{"compound": "Hf1 O4 Zr1", "space_group": "P2₁", "system": "Pt interstitial, atomically ordered alloy", "method": "r2SCAN with HSE06 band edges", "remark": "a further charge may be stable; a lower state may be missing", "highest stable charge [e]": 4, "lowest stable charge [e]": -4}
{"compound": "amorphous InGaZnO₄ surface with 6.9 OH groups per nm²", "system": "band of the bend of OH bonded to Ga and In (the higher in wavenumber of 2 such; one mode per cell) at the reacting site before the step O-SiH2(NHtBu)* + H2O → O-SiH2(OH)* + tBuNH2 (earlier: SiH2(NHtBu)2 binds at O-H and loses NHtBu as tBuNH2), 1.2 nm² supercell", "method": "r2SCAN+rVV10", "remark": "not checked against measurements; one small patch, and a learned potential made the glass", "infrared intensity (per cell, field normal to the surface) [km/mol]": 4.9}
{"compound": "C on Ga's site with added H near the interface of SiO2 on the polar faces of GaN", "system": "d = 3.7 Å into GaN, interface 1: Ga-polar GaN(0001)/SiO₂", "method": "r2SCAN", "remark": "one site in one model; the passivant doesn't stay bonded at the defect; this method missed its lab check", "N-H bond length (charge state +2) [Å]": 1.021, "harmonic N-H stretch wavenumber (charge state +2) [cm-1]": 3423, "anharmonic N-H stretch wavenumber (charge state +2) [cm-1]": 3266, "harmonic N-D stretch wavenumber (charge state +2) [cm-1]": 2501, "anharmonic N-D stretch wavenumber (charge state +2) [cm-1]": 2417}
{"compound": "gas-phase reaction [GaMe2(OAc)]2 → 2 GaMe2(OAc)", "method": "a collision-limit estimate on CCSD(T)//PBE0-D3(BJ)", "remark": "not checked against measurements", "log10 of an upper bound on the high-pressure rate constant in s⁻¹ (200 °C)": 10.3, "log10 of an upper bound on the high-pressure rate constant in s⁻¹ (300 °C)": 11.8, "log10 of an upper bound on the high-pressure rate constant in s⁻¹ (400 °C)": 12.9}